Calculated properties

Q: What does r2SCAN+rVV10 give for Mo3WS8 in Imm2 (remark: doubtful: it includes the strain energy of another functional's geometry)?
A: The E_form is -1.03 eV/atom.

Task: estimate the rev-vdW-DF2 result for ordered W0.25Mo0.75Se2 in Pmm2 (uniaxial strain ∥ [100]: +2.25%).
Answer: maximum first-shell bond length around molybdenum 2.553 Å and mean strain normal to the load axis -0.461 %